DFT results

Formula & Space group & Theory & Result \\
\hline
monoclinic Nb$_3$TaSe$_6$ & Pm & GFN1-xTB (tight binding) & volume per atom 18.2 Å³/atom \\
rhombohedral Ga$_2$Cr$_3$Mo$_3$ & R32 & r²SCAN & density of states N(E) averaged over approximately E$_F$ ± 0.2 eV 0.608 states/eV per atom \\